According to DD-PBE0 on HSE06 geometries, Zr_Al-C_N in wurtzite AlN [P6_3mc, No. 186] (charge -1, spin 1/2, about Cs symmetry, nucleus: Al with 1 C at 1.91 Å and 3 N at 1.91 to 1.93 Å, 3.29 Å from the atom with the most spin) (remark: rough, as it's sensitive to the k-mesh; the isotropic part lacks core polarization) has an isotropic hyperfine parameter a for ²⁷Al of 26.7 MHz and a ²⁷Al anisotropic hyperfine constant b (A∥ = a + 2b) of 1.84 MHz. At the r2SCAN on HSE06 geometries level, Ir_i in alpha-Al2O3 (charge +2, spin 1/2, about Ci symmetry, nucleus: Al with 6 O at 1.81 to 1.99 Å, 3.75 Å from the atom with the most spin, mean of 2 alike) (remark: the isotropic part lacks core polarization) shows an isotropic hyperfine parameter a for ²⁷Al of 9.95 MHz and a ²⁷Al anisotropic hyperfine constant b (A∥ = a + 2b) of 1.33 MHz. At the PBEsol on HSE06 geometries level, F_C-Al_Si in 4H-SiC (4H polytype, charge +1, spin 1/2, on the hexagonal site of Si and the quasi-cubic site of C, about Cs symmetry, nucleus: Al with 3 C at 1.93 to 1.95 Å and 1 F at 1.95 Å, part of the defect, 3.43 Å from the atom with the most spin) (remark: this charge is never the stable one; the isotropic part lacks core polarization) shows an isotropic hyperfine parameter a for ²⁷Al of 10.3 MHz and a ²⁷Al anisotropic hyperfine constant b (A∥ = a + 2b) of 3.52 MHz. At the hybrid DFT (HSE06) level, Al on Si's site next to interstitial Li in alpha-quartz SiO2 [P3221] (charge -1, spin 1/2, about C1 symmetry, nucleus: Al with 4 O at 1.70 to 1.76 Å and 1 Li at 2.56 Å, part of the defect, 5.06 Å from the atom with the most spin) (remark: this charge is never the stable one; the isotropic part lacks core polarization) shows an isotropic hyperfine parameter a for ²⁷Al of 0.21 MHz and a ²⁷Al anisotropic hyperfine constant b (A∥ = a + 2b) of 0.17 MHz.